First-principles data

Au$_2$Cu (I4/mmm) / AM05 / density of states within about 0.4 eV of the Fermi level 0.278 states/eV per atom
YHfN$_2$ (R$\bar{3}$m), (11$\bar{2}$0)-oriented surface, 8.2 Å thick / HSE / work function 2.77 eV
WMoSe$_2$Te$_2$ (P$\bar{3}$m1), As substituting for Te (AsTe) (site 2 of 2), 1/16 substitution / r²SCAN+rVV10 / substitution energy 0.66 eV
SnSi$_{11}$ (C222) / HSE / computed widest gap near the Fermi level 1.026 eV / computed gap between filled and empty levels 1.026 eV
CaRhBi$_2$ (P4/nmm) / HSE (remark: doubtful: it includes the strain energy of another functional's geometry) / formation energy -0.58 eV/atom
inverse perovskite Sr$_3$GeO (Pnma) / r²SCAN / formation energy -1.60 eV/atom
BaYIn$_2$ (P4/mmm), (110)-oriented surface, 13.8 Å thick / HSE / computed band gap 0.00 eV
trigonal BaSi2 (P-3m1), (10-11) surface, 11.6 Å film / PET-MAD-S 1.6 (machine-learned potential) / surface energy 0.49 J/m2